DFT results

1. PdPtB (palladium platinum boride) (P2/m): TM (remark: doubtful: it includes the strain energy of another functional's geometry) configurational energy (Pmn21 ordering taken as zero) -12.76 meV atom⁻¹
2. Mg2GaSbN4 (Pm): r2SCAN meta-GGA configurational energy (Pmn21 ordering taken as zero) 70.19 meV atom⁻¹
3. ordered CdS0.75Se0.25 (Pc): MS1 (remark: doubtful: it includes the strain energy of another functional's geometry) configurational energy (Pmn21 ordering taken as zero) 1.015 meV atom⁻¹
4. Zn4SSe3 (Pm): r2SCAN meta-GGA configurational energy (Pmn21 ordering taken as zero) 3.255 meV atom⁻¹
5. RuPN (Pmn21), Pm-ordered: N12 (remark: doubtful: it includes the strain energy of another functional's geometry) configurational energy (Pmn21 ordering taken as zero) -6.850 meV atom⁻¹
6. SiCP2 (P1): PET-OMat-S (machine-learned potential) configurational energy (Pmn21 ordering taken as zero) -171.5 meV atom⁻¹
7. Pb3SnS4 (lead tin sulfide) (P4/mmm), P4/mmm-ordered: WC (remark: doubtful: it includes the strain energy of another functional's geometry) configurational energy (Pmn21 ordering taken as zero) -9.590 meV atom⁻¹
8. AgInS2 (Ama2): AM05 (remark: doubtful: it includes the strain energy of another functional's geometry) configurational energy (Pmn21 ordering taken as zero) -27.88 meV atom⁻¹